{"compound": "CoIr", "space_group": "#123", "method": "optB88-vdW", "net magnetic moment μ [μ_B/atom]": 0.48}
{"compound": "Ti2Cl3Br3", "space_group": "#146", "system": "atomically thin sheet, 2 ML", "method": "HSE06", "net magnetic moment μ [μ_B/atom]": 0.25}
{"compound": "MnP-type CrP", "space_group": "Pnma", "system": "(001) surface, 8.9 Å film", "method": "PBE", "remark": "doubtful", "net magnetic moment μ [μ_B/atom]": 0.40}
{"compound": "CoNiSi2", "system": "slab cut parallel to the (110) plane, approximately 9 Å in thickness, {110}-oriented in the parent tetragonal frame, iron in place of the outermost cobalt", "method": "PBEsol", "net magnetic moment μ [μ_B/atom]": 0.17}